Calculated properties

Calculations on Hf on In's site in zinc-blende InAs (space group F-43m) (charge +1, no free-carrier scattering, 1e20 defects/cm³) with r2SCAN + T-matrix and Boltzmann transport (remark: this method missed its lab check on dopants that give free carriers; the defect's scattering is probably a little low; the host's gap nearly or wholly closes in this functional) yield a lattice thermal conductivity (T = 300 K, boundary mean free path Λb = 20 nm) of 2.88 W/m·K, a lattice thermal conductivity (T = 300 K, boundary mean free path Λb = 100 nm) of 5.87 W/m·K and a lattice thermal conductivity (T = 300 K, boundary mean free path Λb = 1000 nm) of 10.9 W/m·K.
Calculations on an O atom (neighbours Ga at 1.85 Å (which has 5 O), In at 2.09 Å (6 O), In at 2.11 Å (5 O); 2.78 Å from the defect) at an O vacancy holding two H (charge 0; as two H on metals; the missing O was bonded to 2 In and 2 Zn; nearest metals Zn at 1.8 Å, Zn at 2.0 Å, In at 2.2 Å, Ga at 3.4 Å and Ga at 3.5 Å) in non-crystalline InGaZnO4 formed by cooling at 270 kelvin per picosecond with r2SCAN (remark: such values missed their lab check; a learned potential made the glass; includes a lasting rearrangement of the glass) yield a ¹⁷O quadrupole coupling C_Q (eQV_zz/h) of 5.94 MHz and a η (EFG) of 0.22.
Calculations on the gas-phase electron-impact dissociative ionization e + AlH(NCO) → AlH⁺ + NCO + 2e with B2GP-PLYP-D3(BJ)//ωB97X-D3(BJ) (remark: not checked against measurements) yield a 0 K thermochemical threshold energy of 12.07 eV.
With r2SCAN, we obtain for a self-trapped-hole peroxide center with net charge +2 in amorphous In-Ga mixed oxide ([In]:[Ga] = 3:1) (charge +2, as a peroxide ion, with O bonded to In at 2.12 Å, In at 2.14 Å, and O bonded to In at 2.16 Å, In at 2.20 Å, In at 2.63 Å) (remark: a learned potential made the glass) a d_O–O of 1.514 Å, a highest harmonic LVM wavenumber of the defect in a rigid host of 845 1/cm and an average Bader effective charge of the O in question of -0.72 e.